Computed values

monoclinic Ga2Al3 (C2/m, no. 12) | r²SCAN | electronic density of states near the Fermi level (within about 0.2 eV) 0.376 states/eV per atom
hexagonal NbCrSe2 (P-6m2, no. 187), -2% biaxial strain in the (10-10) plane | RPBE (remark: not the ground state) | electronic density of states near the Fermi level (within about 0.2 eV) 0.349 states/eV per atom | ⟨v_F⟩ 3.738 10⁵ m/s | spin polarization near E_F 34.20 % | maximum site-projected spin moment 3.635 Bohr magnetons
monoclinic In3BN4 (Pm, no. 6) | PBEsol | mean distance d_avg of the 4 nearest atoms from the B site 1.736 angstrom
monoclinic In5GaAsP2Sb3 (Pm, no. 6), +3.6% shear strain between [010] and [001] | MACE-MPA-0+D3(BJ) (machine-learned potential) | strain-induced change in total energy 2.150 meV/atom | shear component of the stress tensor 0.646 GPa
Janus SnSSe, at 1 GPa | PBE+D3(BJ) | a-axis length 3.740 angstrom | cell length c 5.771 angstrom | volumetric mass density 5.456 g/cm3 | ⟨d_NN⟩ 2.636 angstrom | min. Se–1NN distance 2.693 angstrom | largest Se–ligand distance in the first coordination shell 2.693 angstrom
tetragonal Ca2BiTaO6 (I4/m, no. 87) | PBE | theoretical minimum direct band gap 2.534 eV
rhombohedral GaAlP2 (R3m, no. 160), +3% biaxial strain in the (11-20) plane | MACE-MPA-0 (machine-learned potential) | strain-induced change in total energy 19.41 meV/atom | average of the two in-plane principal stresses (tension taken as positive) 4.878 GPa
CsCl-type BeNi, -1.6% biaxial strain in the (001) plane | PBE | electronic density of states near the Fermi level (within about 0.2 eV) 0.399 states/eV per atom | ⟨v_F⟩ 5.284 10⁵ m/s | average of the two in-plane principal stresses (tension taken as positive) -1.605 GPa